First-principles data

r2SCAN+SOC gives SrV₃O₈(100) surface [C2/m] (4.3 Å thick) a surface energy of 1.59 J m-2.
BLYP gives PbClBr(110) surface [Pnma] (5.9 Å thick) (remark: doubtful: it includes the strain energy of another functional's geometry) a surface energy of 0.01 J m-2.
r2SCAN-L gives Ta₂Al(101) surface [I4/mcm] (13.9 Å thick) (remark: doubtful: it includes the strain energy of another functional's geometry) a surface energy of 2.46 J m-2.
DFT (PBEsol) gives the (010) surface of Ra2PdO3 [Immm] (8.2 Å film) a surface energy of 0.84 J m-2.
r2SCAN+SOC predicts that SrAuP(100) surface [I4̄m2] (4.3 Å thick) (remark: doubtful: it includes the strain energy of another functional's geometry) has a surface energy of 0.94 J m-2.
DFT (LDA) gives RbKPt₂O₄(010) surface [Amm2] (11.8 Å thick) (remark: doubtful: it includes the strain energy of another functional's geometry) a surface energy of 0.32 J m-2.
GAM predicts that AgNbSe₃(100) surface [Cmcm] (3.5 Å thick) (remark: doubtful: it includes the strain energy of another functional's geometry) has a surface energy of 0.14 J m-2.
WC gives the (010) surface of GaAl2AsSb2 [Cm] (4.2 Å film) (remark: doubtful: it includes the strain energy of another functional's geometry) a surface energy of 0.54 J m-2.
SevenNet-l3i5 (machine-learned potential) gives calcium zirconium oxide(010) surface [Cmcm] (20.7 Å thick) a surface energy of 1.35 J m-2.
hybrid DFT (HSE06) gives zinc telluride(112̄0) surface [P6₄22] (11.4 Å thick) a surface energy of 0.34 J m-2. Experiment gives ZnTe (F-43m) a surface energy of 0.56 J/m² ((110) face, fracture energy, fracture experiments).
DFT (r2SCAN) gives CoSn₈(101̄0) surface [P6̄2m] (6.9 Å thick) a surface energy of 0.27 J m-2.
vdW-DF gives the (110) surface of La2Ni3 [Cmce] (6.6 Å film) (remark: doubtful: it includes the strain energy of another functional's geometry) a surface energy of 1.29 J m-2.
DFT (LDA) gives Hf₄CN(010) surface [Cmmm] (15.1 Å thick) (remark: doubtful: it includes the strain energy of another functional's geometry) a surface energy of 2.60 J m-2.
DFT (PBEsol) predicts that α-BaCu₂S₂(001) surface (15.3 Å thick) has a surface energy of 0.73 J m-2.
PET-OMat-S (machine-learned potential) predicts that MoMnGaC(112̄0) surface [P3̄m1] (4.4 Å thick) has a surface energy of 2.08 J m-2.
rev-vdW-DF2 gives TlCdSbBr₆(112̄0) surface [P312] (14.3 Å thick) (remark: doubtful: it includes the strain energy of another functional's geometry) a surface energy of 0.22 J m-2.